Calculated properties

When the reaction O-Sn(NMe2)2(OH)* + H2O → O-Sn(NMe2)(OH)2* + HNMe2 (co-reactant's ligand exchange; following O-H* + Sn(NMe2)4 → O-Sn(NMe2)3* + HNMe2 and then O-Sn(NMe2)3* + H2O → O-Sn(NMe2)2(OH)* + HNMe2; the grafted Sn is bonded to one O of the surface) on (101)-oriented alpha-cristobalite SiO2 with a silanol number of 4.9 OH/nm2 (all single silanols) (slab area 1.63 nm² per cell) is calculated with transition-state theory on HSE06-D3(BJ)//r²SCAN+rVV10 with a ωB97M-V cluster correction (remark: r2SCAN+rVV10 missed its lab check on barriers; the products lie above the transition state), the log10 of the first-order rate constant in s⁻¹ for barrier crossing from the adsorbed state at 300 °C is 8.7 and the log10 of the first-order rate constant in s⁻¹ for barrier crossing from the adsorbed state at 400 °C is 9.2.